Simulation summary

Q: What does DFT-HSE06 give for Cs4Cr6S7 [Amm2]?
A: The electronic band gap at the HSE06 level is 1.08 eV.

Q: What does DFT-HSE06 give for K6Ni5Mn6O23 [P1]?
A: The electronic band gap at the HSE06 level is 1.37 eV.